{"compound": "ScAlN2 (scandium aluminum nitride)", "space_group": "P4/mmm", "system": "(110) surface, d_slab = 6.5 Å", "method": "PBEsol", "remark": "doubtful: it includes the strain energy of another functional's geometry", "γ_surf [J m⁻²]": 1.22}
{"compound": "In2GaAs3 (indium gallium arsenide)", "space_group": "I-4m2", "system": "(100) surface, d_slab = 4.2 Å", "method": "PW91", "remark": "doubtful: it includes the strain energy of another functional's geometry", "γ_surf [J m⁻²]": 0.38}